Calculated properties

[LDA] TaSn₂S₆ in No. 12: density of states within about 0.2 eV of the Fermi level = 0.191 states/eV per atom